Calculated properties

| crystal | symmetry | case | functional | result |
|---|---|---|---|---|
| tetragonal CaGa₃Mg | I-4m2 | - | HSE12 | volume per atom 20.9 Å³ per atom |
| trigonal Al₃AsP₂ | P3m1 | +1.5% biaxial strain in the (0001) plane | PBEsol on HSE06 bands with spin–orbit coupling | electron mobility averaged over all directions at 300 K 465.4 cm2/V·s; 300 K electron mobility averaged within the strain plane 499.4 cm2/V·s; out-of-plane component of the electron mobility μn under in-plane strain (300 K) 397.3 cm2/V·s; orientation-averaged mobility of holes at 300 K 117.6 cm2/V·s; hole mobility at 300 K averaged over directions in the strained plane 144.9 cm2/V·s; mobility of holes along the normal to the strained plane at T = 300 K 63.10 cm2/V·s |